In the lab, Y (P63/mmc) shows a = 3.648, c = 5.732 Å (α, 298 K) and a density of 4.472 g/cm³ (293 K). PBEsol predicts that hexagonal close-packed Y has a cell parameter a of 3.598 Å, a c of 5.598 Å, a calculated density of 4.705 g/cm^3 and an average distance from each atom to its closest neighbor of 3.485 Å.